Sn$_2$AgTe$_3$ (space group #164) (elements: metals) was studied in r²SCAN+rVV10, where its energy of the cheapest swap of two unlike atoms equals 0.32 eV.
Fe2PrGe2 (space group I4/mmm) was studied in r2SCAN meta-GGA, where its energy of the cheapest swap of two unlike atoms equals 1.96 eV.